Ca2 Rh4 Sb3 Y1 (P-4m2, tetragonal) by DFT-r2SCAN => average partial charge on calcium by Bader partitioning 1.43 e, average partial charge on yttrium by Bader partitioning 1.55 e, average partial charge on rhodium by Bader partitioning -0.94 e, average partial charge on antimony by Bader partitioning -0.21 e